First-principles data

Task: estimate the DFT (r2SCAN) result for monoclinic In3GaP4 (Pm).
Answer: ΔE_f -0.39 eV atom⁻¹

Q: What does rVV10 give for monoclinic ZrTeS4 (P2/m)?
A: The ΔE_f is -0.86 eV atom⁻¹.

Task: estimate the DFT (PBEsol) result for monoclinic CsGaTe2 (C2/c).
Answer: ΔE_f -0.70 eV atom⁻¹

Q: What does revTPSS give for monoclinic InAl2NSb2 (Cm) (remark: doubtful: it includes the strain energy of another functional's geometry)?
A: The ΔE_f is -0.20 eV atom⁻¹.

Task: estimate the optPBE-vdW result for tetragonal MgZr2Al (P4/mmm).
Answer: ΔE_f -0.21 eV atom⁻¹

Q: What does DFT (PBEsol) give for stannite-type Cu2HgGeS4?
A: The ΔE_f is -0.34 eV atom⁻¹.

Task: estimate the DFT (r2SCAN) result for ZnTa3B8 (P6/mmm).
Answer: ΔE_f -0.45 eV atom⁻¹

Q: What does revTPSS give for trigonal SrOsRuO6 (P312)?
A: The ΔE_f is -1.39 eV atom⁻¹.

Task: estimate the hybrid DFT (HSE06) result for orthorhombic Na4LiI5 (Immm).
Answer: ΔE_f -1.45 eV atom⁻¹

Q: What does PET-OMat-S (machine-learned potential) give for TiAlSi (P3212)?
A: The ΔE_f is -0.37 eV atom⁻¹.

Q: What does DFT (r2SCAN) give for WMoRhPt (Pmmm)?
A: The ΔE_f is -0.23 eV atom⁻¹.

Q: What does vdW-DF-cx give for monoclinic SrCaC4N4S4 (C2) (remark: doubtful: it includes the strain energy of another functional's geometry)?
A: The ΔE_f is -0.52 eV atom⁻¹.